Computed values

* TiNb3Mo2C3 (P3m1): DFT (r2SCAN) a 3.090 Å, length of lattice vector c 14.51 Å, calculated density 7.675 g/cm3, nearest-neighbor distance averaged over all atoms 2.152 Å